At the r2SCAN level, strontium lead fluoride (SrPbF6) (R-3) (remark: doubtful: two programs disagree under PBEsol) shows a static relative permittivity of 13.4.
According to r²SCAN+rVV10, Ca4AlGa3O10 (Fmm2) has a volume per atom of 12.0 Å^3/atom.
At the r²SCAN+rVV10 level, Mg2CdO3 (P-3m1) (at 4 GPa) shows a volume per atom of 10.2 Å^3/atom.
According to PET-OMat-S (machine-learned potential), CaReF6 (R-3) (+1% biaxial strain in the (11-20) plane) (remark: without LO-TO splitting) has a highest-frequency Γ mode without LO–TO splitting of 638 cm^-1.
According to r2SCAN, CsRbLi4As2 (Pmm2) (remark: doubtful) has a hole effective mass mh* harmonically averaged over directions of 0.464 m₀.
According to PET-MAD-S 1.6+D3(BJ) (machine-learned potential), NaAlP2S6 (C2) has an E_f of -0.85 eV per atom.
According to rMS-RPBEl, niobium cobalt nickel silicide (Nb2Co3NiSi4) (C222) has a volume per atom of 12.7 Å^3/atom.
At the BEEF-vdW level, Li2Na2Cl3Br (P4/mmm) shows a hole effective mass mh* harmonically averaged over directions of 1.326 m₀, a shear modulus (VRH average) of 16.80 GPa, an E_VRH of 41.35 GPa, a maximum zone-centre phonon frequency ω_max of the modelled cell of 250.0 cm^-1, a Hill-averaged Poisson ratio of 0.231 and an isotropic aggregate VP of 4.491 km/s.
According to r2SCAN, Cd2K2STe2 (C2/m) has a lattice parameter a of 14.69 angstrom, a length of lattice vector b of 4.556 angstrom, a cell parameter along the c axis of 8.260 angstrom, a mass density of 4.173 g/cc, an average nearest-neighbour interatomic distance of 2.788 angstrom and a conventional unit cell angle β of 121.8 deg.
According to r2SCAN, Mg4SSeTe2 (Amm2) has a volume per atom of 28.8 Å^3/atom.
According to SevenNet-0 (machine-learned potential), cobalt nickel phosphide (CoNiP) (P4/nmm) (remark: without LO-TO splitting) has a highest-frequency Γ mode without LO–TO splitting of 409 cm^-1.
According to AM05, ordered Ba0.375Sr0.625Sn2 (Pm) (remark: doubtful: it includes the strain energy of another functional's geometry) has an excess enthalpy over a mechanical mixture of Pnma BaSn2 and Pnma SrSn2 of 15.44 meV/atom.
At the LDA level, Li3CoO4 (Cmmm) (remark: not the ground state) shows a calculated band gap Eg of 0.00 eV.
At the r²SCAN+rVV10 level, zirconium palladium nickel germanide (ZrPdNiGe) (F-43m) shows a near-Fermi-level density of states (DOS, window half-width ≈ 0.2 eV) of 0.457 states/eV per atom and an average band velocity magnitude at EF of 4.298 10⁵ m/s.
According to r2SCAN, tungsten vanadium carbide (W4VC5) (P-6m2) has a calculated band gap Eg of 0.00 eV.
According to AM05, Ba2Ag2S2Se (C2/m) has a volume per atom of 27.8 Å^3/atom.